Simulation summary

HSE06 on r2SCAN+rVV10 geometries run on polar orthorhombic (Pca21) Hf0.5Zr0.5O2 with Sr on 6.25% of the cation sites and Ta on 12.5% of the cation sites, stress-free, one quasi-random Hf13Zr13Ta4Sr2O64 cell, uniform polarization reversal with oxygen crossing the cation planes, through Pbcm finished: computed bandgap (at the transition state) = 4.75 eV
HSE06 on r2SCAN geometries run on amorphous indium gallium zinc oxide with an atomic ratio of In:Ga:Zn = 2:1:3, Zn atom (bonded to 4 O; 3.48 Å from the defect) at interstitial H (charge -1; as H on metal; nearest metals Zn at 1.5 Å, Zn at 1.8 Å, Zn at 1.9 Å, Zn at 2.9 Å and Zn at 3.4 Å) (remark: such values missed their lab check; a learned potential made the glass; usually not the lowest form at this charge; includes a lasting rearrangement of the glass) finished: electric quadrupole interaction constant C_Q(⁶⁷Zn) = 26.1 MHz
r2SCAN on HSE06 geometries run on α-Al2O3 (R-3c), Ge on Al's site next to Hf on Al's site, charge -1, spin 1/2, about C3 symmetry, nucleus: O with 3 Al at 1.81 to 1.91 Å and 1 Ge at 2.01 Å, 2.01 Å from the atom with the most spin, mean of 3 alike (remark: in a test radical the isotropic part was over 25% off the all-electron value) finished: isotropic hyperfine parameter a for ¹⁷O = -48.2 MHz, anisotropic part b of the ¹⁷O hyperfine interaction (A∥ = a_iso + 2b) = -10.5 MHz
r2SCAN+rVV10 run on a regular In-O bond near the interface of Al2O3 on In-terminated InP(001), 0.5 Å into the amorphous Al2O3 from interface 1, the upper cation-terminated (001) face of InP against Al2O3, total charge 0, reaction: In-O + H2 → In-H + H-O (remark: one path at one site in one model; the bonds that change differ from those named; may include a change elsewhere in the stack; not checked against measurements) finished: ΔE‡ (forward) = 0.28 eV
LAK on r2SCAN geometries run on amorphous indium gallium zinc oxide with an atomic ratio of In:Ga:Zn = 3:2:1, O atom (bonded to 2 In and 2 Ga at 1.89 to 2.21 Å), defect-free, quenched sample 6 (remark: such values missed their lab check; a learned potential made the glass) finished: ¹⁷O C_Q = 2.01 MHz
DFT (r2SCAN) run on Cl-for-O substitution in amorphous Ga-Zn oxide with 1 Ga to every 2 Zn, charge -1, as a chloride ion, with two electrons trapped near it, with Cl bonded to Zn at 2.39 Å, Ga at 2.43 Å (remark: a learned potential made the glass; in a larger cell the conduction band may take its electrons) finished: highest defect-mode frequency in the harmonic, fixed-host approximation = 258 cm-1, net atomic charge of that Cl from Bader analysis = -0.68 e
PBEsol ΔSCF on r2SCAN+rVV10 geometries run on hydroxyl-covered monoclinic ZrO2(001) with a bridging OH density of 7.5 × 10¹⁴ cm⁻², surface O atom (bonded to H and 2 Zr; accepting an H bond from O, donating an H bond to O; 0.2 Å below the adsorbate-free surface's top heavy atom) beside reacted acetic acid (split into C2H3O2 (on Zr) and H (on O)), coverage 0.93 per nm² (remark: its lab check passed, but had no case like this; other products may be lower) finished: O 1s core ionization energy (relative to the vacuum level of the surface with no adsorbate, calibrated using one experimental peak) = 536.19 eV, O 1s CLS relative to the substrate component = 1.06 eV
HSE06 on r2SCAN geometries run on InSb (F-43m) with Sn replacing 6.25% of the In atoms (9.0×10²⁰ cm⁻³), periodic array of neutral dopants, at the undoped r2SCAN+rVV10 lattice, no spin-orbit coupling (remark: not checked against measurements) finished: Bloch spectral weight of the unfolded band at the Fermi level E_F = 67 %, Sn-projected weight of the band at E_F = 12 %, wavefunction weight of the undoped band on the replaced atom at k_F = 3.2 %